Calculated properties

A neutral Au vacancy in Au4In5Sn3 [Fmm2] (24-atom cell) was studied in HSE06 hybrid DFT (remark: doubtful), where its mean density of states in a window of roughly ±0.4 eV centred on EF equals 0.301 states/eV per atom.
Sn incorporated on the Mo sublattice (Sn_Mo) in scheelite-type MoBaO4 [I41/a, No. 88] (1 in 8) was studied in HSE06 hybrid DFT (remark: doubtful: it includes the strain energy of another functional's geometry), where its substitution energy equals 8.52 eV.